DFT results

crystal; space group; system; method; remark; result
Al-terminated NiAl(100) slab with one Ge atom substituted for Al in its uppermost atomic plane; -; -; rev-vdW-DF2; -; "z(Ge) − z(top atoms of clean surface) 0.32 angstrom; off-center displacement of Ge 0.32 angstrom; shortest d(Ge–Ni) 2.63 angstrom; shortest d(Ge–Al) 2.90 angstrom; Bader charge of the germanium atom -0.24 e; maximum displacement of the host atoms 0.03 angstrom"
180° wall between polar domains on the (21-30) plane of wurtzite ZnO; -; at -4% biaxial strain transverse to the polar axis, IDB* domain wall, kink-to-kink distance 2½ cells, step carried by the kinks already present; HSE06 on r²SCAN+rVV10 geometries; not checked against measurements; "domain wall formation energy (DWE) 201.7 mJ/m²; Ea for one-step motion of the whole domain wall, per unit area 139.8 mJ/m²"
gaseous TaO2F; -; name: fluorodioxotantalum; ωB97X-D3(BJ); -; "center-to-ligand Ta-O separation 1.727 angstrom; r(Ta-F) 1.903 angstrom; F–Ta–O angle 112 deg; oxygen–tantalum–oxygen angle 108 deg"
reaction HMe-amd* → Me-amd* + H* on Sc/Si-terminated ScSi(010) (axes c < a < b); -; HMe-amd: N,N'-dimethylacetamidine, Me-amd: N,N'-dimethylacetamidinate; harmonic transition-state theory on rev-vdW-DF2; "this method missed its lab check on barriers; the program warned about an electronic state"; "200 °C forward rate constant, log10(k/s⁻¹) 11.1; 300 °C forward rate constant, log10(k/s⁻¹) 11.6; 400 °C forward rate constant, log10(k/s⁻¹) 12.0; log10 of the backward rate constant in site⁻¹ s⁻¹ at 300 °C and unit coverages -1.2; log₁₀ of the surface reaction probability per collision from the gas phase at 300 °C 0.0"
gas-phase dissociative ionization e⁻ + Zn(CH2tBu)Cl → Zn(CH2tBu) + Cl⁺ + 2 e⁻; -; -; ωB97M-V//ωB97X-D3(BJ); not checked against measurements; 0 K thermochemical limit for the reaction 17.68 eV
initially clean amorphous HfO2 with 5.0 O atoms per nm² each replaced by 2 F; -; 1.20 nm² surface cell; HSE06//r²SCAN+rVV10; "a rebuilt layer, which a real surface needn't reach; one patch of a glass that a learned potential made"; ΔV_vac relative to the unmodified surface, referenced to the bulk-like potential in the slab interior 0.84 eV
InGaZnO4; P2/m, #10; missing Ga atom paired with Al substituting for Ga (v_{Ga}–Al_{Ga}), Ga and Zn ordered in rows, charge -2, spin 1/2, about Cs symmetry, nucleus: O with 1 Al at 1.91 Å and 3 In at 2.21 to 2.24 Å, 2.61 Å from the atom with the most spin; DFT-HSE06; -; "smallest-magnitude principal value of the ¹⁷O hyperfine tensor 1.65 MHz; principal component of A(¹⁷O) with the second-largest magnitude 1.76 MHz; ¹⁷O principal hyperfine coupling constant (largest in magnitude) -19.7 MHz; core spin-polarisation contribution to A_iso(¹⁷O) 5.92 MHz"
α-cristobalite SiO2(101) with 4.9 single silanols per nm²; -; "C atom (in C6H6N; bonded to N and 2 C) of the adsorbed product of the step OH* + aniline → NHPh* + H2O, coverage 0.61 per nm²"; PBEsol ΔSCF on r²SCAN+rVV10 geometries; "not checked against measurements; the product may have lower forms"; C 1s XPS chemical shift with respect to aniline in the gas phase (C bonded to N and 2 C) 0.04 eV